Calculated properties

monoclinic Mn₂CoNi₁₂ in C2/m | r2SCAN | net magnetic moment μ: 1.2 Bohr magnetons per atom